Simulation summary

Within PBEsol, Cu2ZnAl2Se5 in Cm is found to have a calculated energy gap of 0.46 eV.
Within PET-OMat-S (machine-learned potential), Ag1 Ca1 Mg1 Y1 in F-43m, No. 216 is found to have a lowest optical-branch frequency at the BZ center (negative for an imaginary mode) of 69.86 cm^-1.
Within LDA, Mg1 S1 Se1 Te1 Zn2 in C2, No. 5 is found to have a directionally averaged hole effective mass (harmonic mean) of 0.332 m_0 and a mixing energy relative to MgZn2SSe2 and MgZn2STe2 in the Imm2 structure of 6.56 meV per atom.
Within r²SCAN+SOC, Cu1 In2 Nb1 in P4/mmm, No. 123 is found to have an average volume per atom of 18.0 A^3/atom.
Within PET-MAD-S 1.6 (machine-learned potential), Au1 Cl3 Li4 in Pm-3m, No. 221 is found to have a VRH shear modulus G of 19.57 GPa, a Hill-averaged Young's modulus of 48.84 GPa, a stiffness matrix element C11 of 59.02 GPa, a stiffness matrix element C12 of 18.92 GPa, a stiffness matrix element C44 of 19.26 GPa and a polycrystalline Poisson's ratio ν (Hill average) of 0.248.
Ga5 In1 Se3 Te3 in Cm, No. 8 (under uniaxial strain of +2% in the [010] direction, other dimensions fixed) was studied in r²SCAN+D3(BJ), where its lowest optical-branch frequency at the BZ center (negative for an imaginary mode) equals 42.23 cm^-1.
Within PBEsol, B3N2P in C222 (at 6 GPa) is found to have an average volume per atom of 7.5 A^3/atom.
Mn1 Mo2 Ti1 in F-43m, No. 216 was studied in HSE06, where its formation energy from the elements equals 0.36 eV/atom.
Within PBEsol, Al1 Mo2 in P-3m1, No. 164 is found to have an average volume per atom of 15.1 A^3/atom.
Within mBEEF, S1 Sc4 Se4 Te1 in C2/m, No. 12 is found to have an average volume per atom of 25.7 A^3/atom.
Within HSE06, Ge2 S3 in R-3, No. 148 is found to have a calculated minimum direct energy gap of 1.044 eV.
Ba3 Se1 Te2 in P-3m1, No. 164 was studied in DD-PBE0, where its calculated energy gap equals 2.56 eV.